DFT-r2SCAN gives N on O's site in anatase TiO2 in I41/amd (net spin 2 μB at charge +3 and 1 μB at charge +2, in a metastable form at charge +3) (remark: one charge is never the lowest (negative U); a lower electronic state was found; such values missed their lab check) an E_rel (q = +2, from the q = +3 geometry) of 1.43 eV. HISS gives the complex formed by an Y substitutional on Hf and an O vacancy in baddeleyite-type hafnium dioxide (O site surrounded by 3 Hf atoms averaging 2.08 Å away, m_tot(q = -1) = 0 μB, m_tot(q = -2) = 1 μB) (remark: the pair isn't bound at some charges; from an extrapolated curve; such values missed their lab check) an E_rel (q = -2, from the q = -1 geometry) of 0.79 eV and a S (q = -2, from the q = -1 geometry) of 19. HISS predicts that Ga on Si's site next to interstitial Fe in diamond cubic Si in Fd-3m (net spin 4 μB at charge +1 and 3 μB at charge 0) (remark: such values missed their lab check) has an E_rel (q = +1, from the q = 0 geometry) of 0.08 eV, a S (q = +1, from the q = 0 geometry) of 4.2, a 1D effective phonon energy ħΩ, charge +1, +1/0 CCD of 20 meV, an E_rel (q = 0, from the q = +1 geometry) of 0.09 eV, a S (q = 0, from the q = +1 geometry) of 4.3 and a 1D effective phonon energy ħΩ, charge 0, +1/0 CCD of 22 meV. HISS predicts that Be on Ga's site next to Zn on Ga's site in wurtzite GaN in P63mc (net spin 1 μB at charge -1 and 0 μB at charge -2) (remark: the pair isn't bound at some charges; such values missed their lab check) has an E_rel (q = -1, from the q = -2 geometry) of 0.75 eV, a S (q = -1, from the q = -2 geometry) of 23, a 1D effective phonon energy ħΩ, charge -1, -1/-2 CCD of 28 meV, an E_rel (q = -2, from the q = -1 geometry) of 1.06 eV, a S (q = -2, from the q = -1 geometry) of 24 and a 1D effective phonon energy ħΩ, charge -2, -1/-2 CCD of 40 meV. DD-RSH-CAM predicts that a substitutional Ru atom in germanium-I (remark: an unsure finite-size correction; unreliable, as a larger cell changes the relaxation energy greatly; this method missed its lab check on levels) has a lattice relaxation energy for hole capture by the -1 charge state of 0.23 eV. HISS gives F on O's site next to Hf on Si's site in alpha-quartz SiO2 in P3221 (net spin 0 μB at charge +1 and 1 μB at charge 0, in a metastable form at charge 0) (remark: it has rearranged away from the named sites; one charge is never the lowest (negative U); such values missed their lab check) an E_rel (q = +1, from the q = 0 geometry) of 2.07 eV and an E_rel (q = 0, from the q = +1 geometry) of 1.76 eV. DD-r2SCAN gives an O interstitial in monoclinic gallia (M_tot = 1 μ_B at q = +1, M_tot = 0 μ_B at q = 0) (remark: such values missed their lab check) an E_rel (q = +1, from the q = 0 geometry) of 1.61 eV, a S (q = +1, from the q = 0 geometry) of 48, a 1D effective phonon energy ħΩ, charge +1, +1/0 CCD of 30 meV, an E_rel (q = 0, from the q = +1 geometry) of 1.84 eV, a S (q = 0, from the q = +1 geometry) of 43 and a 1D effective phonon energy ħΩ, charge 0, +1/0 CCD of 39 meV. DFT-HSE06 predicts that Al on Zr's site next to interstitial H in HfZrO4 in Pc (net spin 1 μB at charge -1 and 0 μB at charge -2, in a metastable form at charge -2) (remark: one charge is never the lowest (negative U); such values missed their lab check) has an E_rel (q = -1, from the q = -2 geometry) of 0.93 eV, a S (q = -1, from the q = -2 geometry) of 27, a 1D effective phonon energy ħΩ, charge -1, -1/-2 CCD of 27 meV and a 1D effective phonon energy ħΩ, charge -2, -1/-2 CCD of 30 meV.